DFT results

monoclinic hafnium(IV) oxide, Co interstitial, charge 0, spin 1/2, about C1 symmetry, nucleus: Hf with 7 O at 2.10 to 2.26 Å and 1 Co at 2.75 Å, 2.75 Å from the atom with the most spin / hybrid DFT (HSE06) / atomic spin population (Voronoi partitioning): -0.124 electrons / s-orbital spin population in the atom's PAW sphere: -0.001 electrons / N_p↑ − N_p↓ in the atom's PAW sphere: -0.002 electrons / atomic d spin population ρ_d (PAW sphere): -0.106 electrons
bare rutile SnO2(110), reaction Sn(OCH3)3* + CH3OH(g) → Sn(OCH3)4* + H* (on O) at a top Sn atom (originally bonded to 5 O), 1.29 nm² cell / r²SCAN+rVV10 (remark: not checked against measurements; a state may be metastable; sensitive to the slab's thickness) / reaction energy of the ligand uptake step: -0.97 eV
beta-gallium sesquioxide (space group C2/m, #12), Na incorporated on the Ga sublattice, octahedral Ga position, defect charge -2, N_defect = 1 x 10^20 cm^-3, carrier scattering of phonons omitted / PBEsol (partly with r²SCAN force constants) + T-matrix and Boltzmann transport (remark: the same calculation in r2SCAN missed its lab check on dopants that give free carriers) / average inverse relaxation time for phonon-defect scattering at 1.5 THz (mass term only): 0.20 ns⁻¹ / average inverse relaxation time for phonon-defect scattering at 2 THz (mass term only): 0.70 ns⁻¹ / average inverse relaxation time for phonon-defect scattering at 3 THz (mass term only): 2.4 ns⁻¹ / average inverse relaxation time for phonon-defect scattering at 4 THz (mass term only): 14 ns⁻¹ / average inverse relaxation time for phonon-defect scattering at 6 THz (mass term only): 43 ns⁻¹
Cu4Zr3Si6 (space group I4/mmm, #139), at the r2SCAN equilibrium geometry / HSE06 + Boltzmann transport with a constant mean free path (remark: the same calculation in r2SCAN missed its lab check; so anisotropic that a polycrystal's value can lie far from the mean) / ordinary Hall coefficient for B ∥ a and ω_cτ ≪ 1 at 295 K (R_H < 0 for electrons): 6.96 ×10⁻¹⁰ m³/C / low-field ordinary Hall coeff. (295 K, B ∥ c, n-type negative): 1.27 ×10⁻¹⁰ m³/C / 295 K ordinary Hall coeff. (low field, avg. over directions, − for electrons, + for holes): 5.07 ×10⁻¹⁰ m³/C
P21/c Hf0.5Zr0.5O2 with 9.38% of the cations replaced by Ti, zero external stress, random alloy modelled by one Zr15Hf14Ti3O64 SQS / hybrid DFT (HSE06) (remark: not checked against measurements) / computed band gap (counting any defect levels): 4.73 eV
non-crystalline SiO2 with 4.1 surface OH groups per square nanometer, tetrakis(dimethylamido)hafnium adsorbed on a full inhibitor layer of trimethoxy(phenyl)silane (bound by SiPh(OMe)3 + H* → SiC8H11O2* + CH4O; 2.1 per nm²), less one molecule per cell,, 1.45 nm² supercell, gas pressure 10 Pa / transition-state theory on rev-vdW-DF2//r²SCAN+rVV10 (remark: not checked against measurements; one patch of a glass that a learned potential made; the reference layer relaxed to a lower form; the slab has a lower form; with estimated vibrations) / log10 of the equilibrium fractional coverage by the intact molecule at 250 °C, ignoring reactions: -7.2
a-Al2O3/a-SiO2 stack, Si atom (bonded to 3 O at 1.61 to 1.72 Å; 1.4 Å from the defect's centre; 6.5 Å into the amorphous SiO2 from the interface) at an O vacancy (charge 0; 5.9 Å into the amorphous SiO2 from the interface) in a stack / hybrid DFT (HSE06) (remark: one small model of the interface) / ground-state IAO charge of Si: 1.37 e
trimolybdenum silicide (Mo3Si) (space group Pm-3n, #223), (210) surface plane, outer planes as cut: Mo4Si/Mo/Si/Mo at depths of 0.0/0.5/1.1/1.6 Å / RPBE//rev-vdW-DF2 (remark: not checked against measurements) / work function φ: 4.28 eV
the reaction CH3N(CH)NH2* → CH3NCH* + NH2* on Rh(111) / rev-vdW-DF2 (remark: not checked against measurements) / reaction energy relative to isolated adsorbed species, without coadsorbate interactions: -1.30 eV
nickel monosilicide (NiSi) (space group Pnma, #62), freestanding 0.67 nm (010) film, 4 atomic layers thick, top surface covered by an ordered nitrogen overlayer at 3.5 atoms nm⁻², T = 300 K, current ∥ [100] / PBEsol on rescaled r²SCAN geometries (remark: not checked against measurements) / width-normalised ballistic conductance for a chemical potential shift of -0.2 eV: 3.43 G₀/nm / width-normalised ballistic conductance for a chemical potential shift of -0.1 eV: 3.48 G₀/nm / width-normalised ballistic conductance for a chemical potential shift of +0.1 eV: 3.78 G₀/nm / width-normalised ballistic conductance for a chemical potential shift of +0.2 eV: 3.45 G₀/nm
HF adsorbed on a bare AlN(10-10) slab, coverage 1.08 per nm², reacted: split into F (on Al) and H (on N), 1 F-H bond opened / r²SCAN+rVV10 / net Bader charge of the original adsorbate species: -0.53 e / adsorbate-induced shift of the vacuum level: 0.46 eV
AuMe3(PMe3) adsorbed on bare Cu(111), non-dissociative adsorption, θ = 0.67 nm⁻² / r²SCAN+rVV10 / closest bonding distance of adsorbate Au to surface Cu: 2.97 angstrom / largest change in Au-P bond length on adsorption: 0.035 angstrom / largest change in Au-C bond length on adsorption: 0.015 angstrom
5-layer stack of BN in Ab Ca Ab Ba Ab stacking, stacking sequence read from the bottom up, capital letters denote anions / HSE06-D3(BJ) on r²SCAN+rVV10 geometries (remark: not checked against measurements) / electrostatic potential difference (vacuum above minus vacuum below): 4.5 mV / 2D electric polarization along the upward surface normal: 0.040 pC/m
a-InGaZnO (In:Ga:Zn = 1:1:2), In atom (neighbours O at 2.06, 2.07, 2.08, 2.17 and 2.23 Å; nearest metal Ga at 3.05 Å; 2.83 Å from the defect) at an O vacancy holding two H (charge +1; as two H on metals; the missing O was bonded to 1 In and 3 Zn; nearest metals Zn at 1.8 Å, Zn at 2.1 Å, In at 2.1 Å, Zn at 2.6 Å and Zn at 3.5 Å) / LAK on r²SCAN geometries (remark: a learned potential made the glass; the isotropic part lacks core polarization; this form is never the stable one in HSE06) / ¹¹⁵In isotropic hyperfine coupling constant: -42.5 MHz / principal ¹¹⁵In hyperfine coupling constant of least magnitude: -41.4 MHz / A_mid(¹¹⁵In) (hyperfine principal value of intermediate magnitude): -42.3 MHz / principal value of A(¹¹⁵In) with the largest magnitude: -43.7 MHz
the gas-phase dissociative electron attachment e⁻ + 1,4-C6H4(NH2)2 → C6H7N2 (SMILES [NH]c1ccc(N)cc1) + H⁻, parent molecule: 1,4-diaminobenzene / ωB97M-V//ωB97X-D3(BJ) (remark: not checked against measurements) / E_th (thermochemical, 0 K): 2.89 eV
bare Mo(110), Cl atom (bonded to 3 Mo of the surface) of the adsorbed product of the step MoCl5 → MoCl4* + Cl*, coverage 0.89 per nm² / r²SCAN on r²SCAN+rVV10 geometries (remark: the product may have lower forms) / ground-state q_Bader(Cl): -0.63 e / Bader atomic charge q(Cl) in the core-hole final state, hole charge counted: -0.11 e / ΔN_Bader of the adsorbate (core-hole state minus ground state, overestimates charge transfer): 0.55